- Σ9(114)[1-10] symmetric tilt GB in fcc Ir: r²SCAN (remark: a lower structure may exist) nearest-neighbour Ir–Ir spacing (minimum) 2.56 Å
- conversion of HF and Si(OH)3(GeH3) to SiF(OH)3 and GeH4 in an aqueous medium, undissociated molecules at 1 mol/L in pure water, no explicit solvent: LC-ωPBE-D3(BJ)/SMD//B3LYP-D4 (remark: checked against only a few measurements; the continuum hydrates HF too weakly) ΔrG(25 °C) -136.2 kJ/mol
- OH-terminated α-Al2O3(0001) with 15.3 bridging OH nm⁻², band of the O-H stretch of OH bonded to two Al (the higher in wavenumber of 2 such; 2 modes per cell) at the reacting site before the step O-H* + O-HfCl3* → (O)2HfCl2* + HCl (earlier: HfCl4 binds at O-H and loses Cl as HCl), 1.4 nm² cell: PBEsol (remark: not checked against measurements) infrared intensity per cell for polarization perpendicular to the surface 27 km/mol
- am-Ga2O3, O atom (bonded to 3 Ga; 2.74 Å from the defect) at an O vacancy holding one H (charge -1; as H on metal; the missing O was bonded to 3 Ga; nearest metals Ga at 1.3 Å, Ga at 1.6 Å, Ga at 2.6 Å, Ga at 3.5 Å and Ga at 3.5 Å): HSE06 on r2SCAN geometries (remark: such values missed their lab check; a learned potential made the glass; metals trap two of the electrons, and in HSE06 such forms are almost never as stable as charge +1) C_Q(¹⁷O) 6.56 MHz